| Compound | Space group | Case | Method | Remark | Result |
|---|---|---|---|---|---|
| α-aluminium oxide | R-3c | Al-site In (InAl), total spin moment of 1 μB in the +1 charge state and 0 μB in the 0 charge state | r²SCAN | one charge would lose its carrier to a band; depends on the cell's size; from an extrapolated curve; such barriers missed their lab check, and real ones can be far lower | classical activation energy for hole capture at charge 0, from the CC diagram 0.17 eV; hole capture barrier from Marcus theory (initial charge state 0) 0.17 eV |
| β-gallia | - | S–vacancy complex (SO–VGa), mean bond lengths 1.84 Å to the 4 O neighbours of the Ga site and 1.87 Å to the 3 Ga neighbours of the O site, net magnetization 0 μB at charge +1 and 1 μB at charge 0 | HSE | one charge is never the lowest (negative U); the same atoms are lower as another defect; it has rearranged away from the named sites; the host also self-traps holes; such barriers missed their lab check, and real ones can be far lower | classical activation energy for hole capture at charge 0, from the CC diagram 0.37 eV |
| bixbyite indium sesquioxide | Ia-3 | C–H complex (C_{O}–H_{i}), μ_tot(q = +3) = 0 μB, μ_tot(q = +2) = 1 μB, q = +3 in a metastable atomic configuration | HSE | it has rearranged away from the named sites; one charge is never the lowest (negative U); from an extrapolated curve; such barriers missed their lab check, and real ones can be far lower | classical electron capture barrier at charge +3 from the configuration coordinate diagram 0.00 eV; Eb (Marcus), electron capture, q = +3 0.00 eV |
| germanium | - | C–N complex (CGe–NGe), total spin moment of 1 μB in the -2 charge state and 0 μB in the -3 charge state | HISS | it has rearranged away from the named sites; one charge is never the lowest (negative U); from an extrapolated curve; such barriers missed their lab check, and real ones can be far lower | classical activation energy for hole capture at charge -3, from the CC diagram 1.21 eV |